Calculated properties

- BaLaAuTe$_{3}$ [#63], (0 1 0) face, outermost layer Ba, subsurface 2 Te, from the bulk band edges: r²SCAN+rVV10 E$_{vac}$ − E$_{CBM}$ 2.0 eV
- WS2, Cl migration by the interstitial mechanism, bulk 2H, charge -1: RPA+ on HSE06's orbitals (remark: r2SCAN's barrier changed by -0.32 eV from the smaller supercell to the larger, so it may not be converged in the cell's size; r2SCAN's value in the smaller cell, where this and the later corrections are taken, differs from the larger cell's by 0.30 eV; The program warned of gap_may_close; this method missed its lab check) migration energy within the (0 0 1) plane 1.50 eV